Relaxed structures from a DFT study of interstitial Cu at the perfect screw dislocation in CdTe (F-43m)

They can include metastable forms and reference structures, such as a clean host or a free molecule. Learned potentials proposed many of the starting structures, and made any amorphous part.

The defect in the dipole's cell (Cd288CuTe288, charge -1), relaxed in r2SCAN:
577
Lattice="24.4714 -22.6404 2.3182 23.7863 22.6404 -2.3204 0 0 18.5481" pbc="T T T"
Cd 16.967 11.676 -0.92
Te 16.989 14.486 -0.904
Cd 33.024 11.858 -0.849
Cd 22.3 7.972 -0.668
Cd 30.341 8.061 -0.746
Te 22.306 10.808 -0.673
Te 30.349 10.9 -0.687
Te 27.672 7.093 -0.644
Cd 24.972 11.78 -0.612
Cd 19.614 15.523 -0.551
Te 24.968 14.614 -0.452
Cd 27.631 15.587 -0.491
Te 27.586 18.418 -0.203
Te 19.627 18.322 -0.124
Cd 22.252 19.306 -0.131
Te 2.263 -0.48 0.286
Cd 4.917 0.503 0.313
Cd 45.063 0.363 0.439
Cd 14.458 -3.303 0.483
Te 10.297 -0.436 0.519
Te 42.399 -0.608 0.644
Te 4.894 3.33 0.564
Cd 35.98 -7.024 0.727
Cd 7.559 4.288 0.745
Te 7.566 7.12 0.784
Cd 39.739 4.154 0.895
Te 39.727 7.008 1.045
Cd 10.253 8.033 1.04
Cd 12.925 11.843 1.035
Cd 37.076 0.318 1.124
Te 37.07 3.198 1.168
Te 12.945 3.253 1.27
Te 15.605 7.032 1.298
Cd 34.377 8.035 1.308
Cd 11.916 -6.957 1.434
Cd 12.921 0.419 1.392
Te 18.289 10.789 1.448
Te 34.367 10.88 1.436
Cd 15.628 4.195 1.5
Cd 18.288 7.958 1.515
Te 9.244 -7.941 1.647
Cd 38.211 -3.553 1.565
Cd 31.706 4.276 1.61
Te 31.695 7.116 1.553
Cd 20.959 11.741 1.645
Cd 28.994 11.827 1.643
Te 11.938 -4.12 1.742
Te 20.99 3.247 1.704
Te 23.653 7.05 1.658
Cd 26.322 8.02 1.674
Te 26.326 10.858 1.703
Te 18.35 -0.565 1.834
Te 34.396 -0.508 1.786
Te 29.035 3.319 1.77
Cd 23.66 4.214 1.782
Te 20.956 14.57 1.779
Te 28.991 14.664 1.811
Cd 23.612 15.548 1.879
Cd 6.454 -3.234 2.005
Cd 21.015 0.414 1.955
Cd 29.079 0.485 2.02
Te 26.411 -0.484 2.056
Cd 26.236 19.358 2.148
Te 23.587 18.375 2.189
Te 23.876 -4.276 2.457
Te 31.735 -4.263 2.514
Cd 18.525 -3.349 2.503
Cd 26.542 -3.299 2.474
Cd 34.377 -3.323 2.491
Te 6.281 -0.443 2.61
Cd 0.887 0.458 2.625
Te 46.492 -0.529 2.713
Te 21.279 -8.072 2.847
Te 29.286 -8.022 2.798
Cd 23.945 -7.103 2.755
Te 15.872 -4.298 2.808
Cd 8.925 0.541 2.841
Cd 23.966 -18.453 2.874
Te 26.646 -11.808 2.932
Cd 31.965 -7.074 2.905
Te 21.303 -19.428 2.973
Te 23.978 -15.612 2.986
Cd 26.646 -14.645 2.973
Cd 21.291 -10.908 2.988
Cd 29.319 -10.851 2.991
Cd 43.734 4.155 2.99
Cd 18.616 -14.7 3.137
Te 37.404 -7.969 3.09
Cd 15.921 -7.119 3.117
Cd 41.02 0.308 3.053
Te 8.923 3.364 3.074
Te 18.619 -11.857 3.175
Te 34.721 -11.772 3.185
Te 41.072 3.188 3.193
Te 11.598 7.074 3.385
Cd 38.394 8.007 3.379
Te 14.259 10.873 3.399
Cd 13.254 -10.812 3.544
Te 40.39 -4.392 3.513
Te 38.351 -0.582 3.483
Cd 35.737 4.225 3.493
Cd 11.598 4.234 3.553
Te 35.717 7.077 3.602
Cd 14.271 8.036 3.585
Te 13.253 -7.968 3.706
Cd 40.087 -7.147 3.693
Cd 16.941 11.78 3.743
Te 14.305 -0.653 3.837
Te 16.958 3.213 3.846
Te 19.633 7.012 3.847
Cd 33.029 11.852 3.772
Te 16.929 14.609 3.77
Te 33.063 3.327 3.906
Cd 30.351 8.057 3.879
Te 30.354 10.898 3.943
Cd 7.876 -7.019 3.989
Cd 19.631 4.175 4.003
Te 27.679 7.095 3.986
Cd 22.303 7.975 3.97
Te 22.31 10.811 3.968
Cd 24.975 11.783 4.027
Cu 38.278 -3.094 4.113
Cd 16.951 0.366 4.103
Cd 33.119 0.486 4.121
Te 25.018 3.289 4.109
Cd 27.688 4.257 4.08
Cd 19.604 15.505 4.101
Cd 27.631 15.591 4.148
Cd 10.462 -3.172 4.187
Te 24.968 14.617 4.187
Te 7.819 -4.18 4.288
Te 22.388 -0.516 4.3
Te 30.443 -0.46 4.342
Cd 25.054 0.458 4.351
Te 27.589 18.421 4.445
Cd 22.264 19.325 4.539
Cd 42.727 -3.377 4.636
Te 19.634 18.313 4.569
Te 35.988 -4.099 4.745
Te 19.875 -4.302 4.836
Te 27.905 -4.23 4.813
Cd 22.534 -3.326 4.756
Cd 30.586 -3.264 4.888
Te 2.279 -0.47 4.911
Cd 4.931 0.515 4.945
Te 25.3 -8.031 5.083
Cd 27.97 -7.057 5.106
Cd 14.454 -3.302 5.118
Cd 45.092 0.388 5.07
Te 25.349 -19.35 5.178
Cd 28.013 -18.378 5.204
Cd 25.313 -10.865 5.247
Te 33.383 -7.948 5.237
Cd 19.94 -7.126 5.162
Te 10.297 -0.432 5.154
Te 4.905 3.343 5.198
Te 28.019 -15.542 5.292
Cd 22.635 -14.675 5.311
Te 22.644 -11.834 5.303
Te 30.703 -11.742 5.319
Cd 36.054 -6.897 5.319
Te 42.437 -0.587 5.32
Te 19.967 -15.638 5.441
Cd 30.691 -14.577 5.407
Te 17.273 -8.065 5.427
Cd 7.569 4.306 5.38
Te 7.579 7.14 5.419
Cd 17.278 -10.901 5.501
Cd 33.385 -10.783 5.474
Cd 39.77 4.231 5.525
Te 39.746 7.076 5.681
Cd 10.263 8.064 5.674
Cd 12.926 11.915 5.671
Te 14.596 -11.787 5.834
Cd 37.134 0.572 5.846
Te 37.071 3.399 5.839
Te 12.947 3.26 5.905
Te 15.607 7.043 5.927
Cd 34.376 8.052 5.935
Cd 12.92 0.424 6.026
Cd 11.915 -6.957 6.066
Cd 15.629 4.204 6.134
Cd 18.286 7.974 6.143
Te 18.288 10.807 6.07
Te 34.368 10.895 6.067
Cd 31.715 4.275 6.226
Te 31.701 7.117 6.181
Te 9.245 -7.945 6.278
Te 20.993 3.249 6.337
Te 23.659 7.053 6.294
Cd 26.329 8.02 6.305
Te 26.332 10.858 6.338
Cd 20.962 11.74 6.287
Cd 29.001 11.825 6.274
Te 11.934 -4.12 6.376
Te 29.04 3.327 6.398
Cd 23.662 4.218 6.413
Te 20.955 14.57 6.426
Te 28.993 14.663 6.447
Cd 38.974 -2.953 6.526
Te 18.349 -0.561 6.467
Te 34.479 -0.384 6.469
Cd 23.613 15.547 6.518
Cd 6.458 -3.229 6.645
Cd 21.013 0.418 6.586
Cd 29.085 0.496 6.631
Te 26.417 -0.474 6.684
Cd 26.235 19.358 6.795
Te 23.585 18.372 6.851
Te 23.888 -4.265 7.089
Cd 18.522 -3.345 7.135
Cd 26.552 -3.29 7.103
Cd 34.789 -3.16 7.135
Te 32.068 -4.163 7.182
Te 6.282 -0.438 7.246
Te 46.529 -0.51 7.339
Cd 0.924 0.471 7.254
Te 29.36 -7.966 7.432
Cd 23.959 -7.09 7.39
Te 15.87 -4.294 7.442
Cd 23.991 -18.428 7.509
Te 21.292 -8.054 7.483
Cd 32.04 -6.993 7.535
Cd 8.927 0.545 7.477
Te 21.329 -19.404 7.604
Te 24.002 -15.587 7.621
Cd 26.67 -14.613 7.608
Te 26.684 -11.774 7.566
Cd 21.307 -10.888 7.623
Cd 29.358 -10.801 7.623
Te 37.386 -7.886 7.744
Cd 41.045 0.443 7.693
Te 8.924 3.369 7.709
Cd 18.641 -14.662 7.771
Te 18.634 -11.824 7.811
Te 34.733 -11.737 7.818
Cd 15.922 -7.115 7.752
Te 41.11 3.291 7.827
Te 11.597 7.079 8.017
Cd 38.402 8.032 8.023
Te 14.255 10.878 8.021
Te 38.407 -0.451 8.131
Cd 13.257 -10.804 8.179
Cd 11.599 4.238 8.187
Cd 35.702 4.315 8.171
Cd 14.27 8.04 8.214
Te 13.254 -7.961 8.34
Te 35.708 7.151 8.258
Cd 40.053 -7.034 8.387
Cd 16.94 11.766 8.372
Cd 33.034 11.853 8.41
Te 16.932 14.595 8.402
Te 14.303 -0.651 8.472
Te 16.959 3.214 8.478
Te 19.633 7.014 8.472
Cd 30.356 8.059 8.507
Cd 7.879 -7.023 8.622
Te 33.048 3.364 8.553
Cd 19.631 4.178 8.635
Te 27.684 7.097 8.62
Cd 22.305 7.973 8.606
Te 22.313 10.809 8.606
Te 30.359 10.898 8.576
Cd 16.95 0.367 8.738
Te 25.017 3.295 8.741
Cd 27.688 4.26 8.708
Cd 24.98 11.779 8.663
Cd 19.597 15.512 8.743
Te 40.158 -4.241 8.839
Cd 10.459 -3.173 8.824
Cd 33.084 0.524 8.767
Te 24.969 14.613 8.825
Cd 27.632 15.587 8.784
Te 7.817 -4.183 8.927
Te 22.383 -0.513 8.93
Te 30.425 -0.445 8.969
Cd 25.048 0.464 8.972
Te 27.58 18.416 9.092
Cd 42.772 -3.33 9.236
Te 19.599 18.321 9.206
Cd 22.238 19.318 9.194
Te 27.951 -4.216 9.42
Cd 22.526 -3.322 9.38
Cd 30.64 -3.254 9.446
Te 19.87 -4.297 9.468
Te 2.28 -0.47 9.555
Cd 4.933 0.513 9.585
Te 25.323 -8.013 9.714
Cd 27.995 -7.043 9.731
Te 36.126 -4.068 9.679
Cd 45.169 0.431 9.698
Te 25.364 -19.338 9.814
Cd 28.027 -18.365 9.839
Cd 19.942 -7.12 9.797
Cd 14.455 -3.3 9.754
Te 10.294 -0.433 9.79
Te 4.903 3.34 9.836
Cd 20 -18.438 9.941
Te 28.031 -15.529 9.928
Cd 22.661 -14.648 9.946
Te 22.664 -11.809 9.938
Cd 25.335 -10.848 9.879
Te 33.4 -7.928 9.887
Te 42.52 -0.542 9.891
Cd 30.702 -14.562 10.042
Te 30.714 -11.726 9.957
Cd 36.072 -6.9 10.048
Cd 7.567 4.299 10.018
Te 19.991 -15.596 10.076
Cd 17.284 -10.888 10.14
Cd 33.396 -10.767 10.113
Te 17.275 -8.054 10.064
Te 7.573 7.132 10.055
Cd 39.769 4.243 10.171
Te 39.746 7.085 10.324
Cd 10.258 8.047 10.311
Cd 12.924 11.854 10.319
Cd 37.06 0.635 10.429
Te 14.599 -11.764 10.475
Te 12.945 3.256 10.539
Te 37.055 3.442 10.487
Te 15.606 7.034 10.554
Cd 34.367 8.072 10.606
Cd 11.918 -6.956 10.703
Cd 12.919 0.421 10.663
Te 18.292 10.791 10.693
Te 34.365 10.912 10.719
Cd 15.629 4.196 10.767
Te 31.691 7.138 10.827
Cd 18.288 7.959 10.774
Te 9.248 -7.944 10.912
Cd 31.692 4.301 10.869
Te 23.661 7.049 10.929
Cd 26.332 8.016 10.94
Cd 20.96 11.742 10.921
Cd 29.006 11.82 10.91
Te 11.936 -4.119 11.011
Cd 38.606 -3.198 11.03
Te 20.993 3.246 10.969
Te 29.026 3.334 11.035
Te 26.337 10.853 10.972
Te 18.347 -0.561 11.103
Te 34.434 -0.373 11.113
Cd 23.662 4.214 11.05
Te 20.95 14.571 11.062
Te 29 14.657 11.079
Cd 21.012 0.415 11.22
Cd 23.609 15.542 11.153
Cd 6.45 -3.237 11.286
Te 26.394 -0.473 11.311
Cd 29.057 0.502 11.257
Cd 26.207 19.347 11.438
Te 23.555 18.364 11.503
Te 23.879 -4.266 11.709
Cd 26.542 -3.29 11.689
Te 31.956 -4.182 11.832
Cd 18.52 -3.345 11.771
Cd 34.605 -3.154 11.857
Te 6.276 -0.446 11.888
Cd 0.922 0.462 11.902
Cd 23.958 -7.091 12.018
Te 46.526 -0.515 11.989
Cd 24.015 -18.412 12.148
Te 21.291 -8.054 12.117
Te 29.347 -7.973 12.071
Te 15.868 -4.293 12.079
Cd 8.921 0.534 12.115
Te 21.351 -19.373 12.243
Cd 26.679 -14.61 12.246
Te 26.683 -11.773 12.205
Cd 32.029 -7.016 12.182
Cd 41.065 0.354 12.241
Te 24.009 -15.575 12.26
Cd 21.309 -10.888 12.258
Cd 29.356 -10.808 12.263
Te 8.918 3.357 12.347
Cd 18.644 -14.659 12.409
Te 18.635 -11.822 12.448
Te 37.388 -7.95 12.419
Cd 15.922 -7.113 12.392
Te 41.086 3.214 12.447
Te 34.722 -11.755 12.457
Te 38.413 -0.635 12.543
Te 11.593 7.059 12.653
Cd 38.397 8.023 12.671
Te 14.259 10.835 12.663
Cd 13.258 -10.799 12.824
Cd 11.594 4.221 12.824
Cd 35.692 4.3 12.844
Te 35.706 7.135 12.913
Cd 14.272 8.001 12.852
Te 13.254 -7.956 12.982
Cd 40.056 -7.082 13.026
Cd 16.942 11.729 12.998
Te 16.944 14.554 13.021
Te 14.303 -0.654 13.11
Te 16.957 3.208 13.115
Te 19.637 6.998 13.102
Cd 33.028 11.857 13.063
Te 33.022 3.384 13.195
Cd 22.305 7.967 13.241
Cd 30.347 8.063 13.159
Te 22.316 10.802 13.235
Te 30.353 10.902 13.222
Cd 7.885 -7.027 13.259
Cd 19.633 4.163 13.271
Te 27.676 7.097 13.263
Cd 24.983 11.772 13.296
Te 39.99 -4.274 13.353
Cd 16.951 0.362 13.377
Cd 33.026 0.554 13.396
Te 25.012 3.29 13.382
Cd 27.68 4.26 13.352
Cd 19.593 15.526 13.38
Cd 27.64 15.58 13.416
Cd 10.467 -3.176 13.46
Te 24.978 14.605 13.452
Te 7.827 -4.187 13.559
Te 22.376 -0.515 13.569
Te 30.378 -0.438 13.6
Cd 25.041 0.458 13.613
Te 27.597 18.41 13.711
Cd 42.63 -3.364 13.825
Te 19.476 18.326 13.829
Cd 22.132 19.291 13.821
Te 27.852 -4.24 14.043
Cd 22.523 -3.326 14.007
Te 19.866 -4.302 14.103
Cd 30.504 -3.247 14.064
Te 2.267 -0.482 14.204
Cd 4.921 0.498 14.227
Te 25.294 -8.033 14.349
Te 36.032 -4.119 14.308
Cd 45.116 0.396 14.336
Cd 19.939 -7.125 14.433
Cd 27.965 -7.065 14.365
Cd 14.458 -3.302 14.395
Te 10.293 -0.438 14.429
Te 25.36 -19.346 14.457
Cd 28.023 -18.376 14.479
Cd 25.315 -10.867 14.515
Te 33.373 -7.961 14.533
Te 42.457 -0.576 14.516
Te 4.893 3.325 14.478
Cd 19.969 -18.472 14.579
Te 28.023 -15.541 14.568
Cd 22.642 -14.67 14.584
Te 22.645 -11.83 14.576
Te 30.7 -11.745 14.597
Te 19.972 -15.627 14.713
Cd 30.694 -14.58 14.682
Te 17.271 -8.061 14.702
Cd 36.044 -6.948 14.696
Cd 7.558 4.28 14.656
Te 7.562 7.112 14.694
Cd 17.281 -10.896 14.78
Cd 33.384 -10.798 14.756
Cd 39.749 4.17 14.798
Cd 10.249 8.016 14.949
Cd 37.051 0.394 14.993
Te 39.728 7.019 14.956
Cd 12.915 11.799 14.957
Te 14.596 -11.774 15.117
Te 37.066 3.242 15.072
Te 12.943 3.249 15.179
Te 15.606 7.02 15.199
Cd 11.918 -6.956 15.346
Cd 12.918 0.415 15.302
Cd 34.366 8.06 15.258
Te 18.305 10.76 15.314
Cd 15.628 4.184 15.408
Cd 18.293 7.932 15.407
Te 34.364 10.9 15.363
Cd 31.683 4.297 15.529
Te 31.686 7.134 15.473
Cd 20.964 11.739 15.548
Te 9.246 -7.941 15.557
Te 20.99 3.245 15.614
Te 23.654 7.046 15.57
Cd 26.324 8.015 15.584
Te 26.329 10.853 15.615
Cd 28.997 11.822 15.554
Te 11.938 -4.119 15.652
Cd 38.521 -3.361 15.69
Te 18.349 -0.565 15.744
Te 34.378 -0.421 15.704
Te 29.017 3.332 15.68
Cd 23.661 4.21 15.693
Te 20.966 14.567 15.679
Te 28.994 14.659 15.723
Cd 23.623 15.54 15.78
Cd 6.463 -3.238 15.914
Cd 21.015 0.412 15.866
Cd 29.043 0.502 15.912
Te 26.384 -0.48 15.955
Cd 26.23 19.353 16.046
Te 23.582 18.366 16.074
Te 23.846 -4.282 16.349
Cd 26.5 -3.297 16.338
Te 31.785 -4.239 16.425
Cd 18.527 -3.349 16.413
Cd 34.397 -3.211 16.389
Te 6.276 -0.45 16.527
Cd 0.879 0.437 16.542
Te 46.477 -0.537 16.632
Te 29.298 -8.009 16.707
Cd 23.94 -7.107 16.657
Te 15.873 -4.296 16.719
Cd 23.986 -18.439 16.785
Te 26.655 -11.8 16.842
Te 21.274 -8.073 16.755
Cd 31.978 -7.062 16.815
Cd 8.921 0.532 16.754
Te 21.321 -19.404 16.88
Te 23.987 -15.6 16.898
Cd 26.656 -14.636 16.884
Cd 21.291 -10.908 16.897
Cd 29.328 -10.841 16.9
Cd 41.02 0.304 16.896
Cd 43.73 4.14 16.901
Cd 18.62 -14.696 17.047
Te 37.385 -8.015 17.041
Cd 15.922 -7.117 17.031
Te 8.917 3.354 16.986
Te 18.619 -11.854 17.086
Te 34.708 -11.789 17.096
Te 41.064 3.171 17.091
Te 38.387 -0.742 17.19
Te 11.589 7.054 17.295
Cd 38.391 7.99 17.301
Te 14.264 10.825 17.307
Cd 35.737 4.194 17.436
Cd 13.256 -10.806 17.466
Cd 11.593 4.217 17.465
Te 35.717 7.05 17.527
Cd 14.268 7.995 17.495
Te 13.254 -7.963 17.621
Cd 40.067 -7.191 17.664
Te 14.305 -0.655 17.749
Te 16.957 3.21 17.758
Te 33.042 3.346 17.824
Te 19.628 7.009 17.755
Cd 7.879 -7.023 17.901
Cd 19.631 4.173 17.914
Te 39.944 -4.396 17.951
Cd 16.952 0.363 18.016
Te 25.012 3.284 18.025
Cd 27.681 4.255 18.003
Cd 10.465 -3.175 18.1
Cd 33.054 0.515 18.052
Te 7.824 -4.184 18.2
Te 22.383 -0.521 18.214
Te 30.387 -0.449 18.238
Cd 25.05 0.452 18.268
Cd 42.542 -3.418 18.558
Te 19.871 -4.308 18.748
Te 27.812 -4.255 18.686
Cd 22.53 -3.332 18.667
Cd 30.457 -3.256 18.71
Te 35.76 -4.234 18.761
Te 25.276 -8.047 18.989
Cd 27.946 -7.079 19.008
Te 25.336 -19.368 19.094
Cd 28 -18.398 19.116
Cd 19.935 -7.132 19.073
Te 28.002 -15.563 19.205
Cd 22.624 -14.687 19.222
Te 22.63 -11.847 19.214
Te 30.67 -11.778 19.233
Cd 25.299 -10.88 19.155
Te 33.313 -8.02 19.161
Cd 30.675 -14.61 19.319
Te 17.269 -8.074 19.34
Te 19.956 -15.652 19.351
Cd 17.274 -10.912 19.416
Cd 33.354 -10.848 19.393
Te 14.592 -11.803 19.75
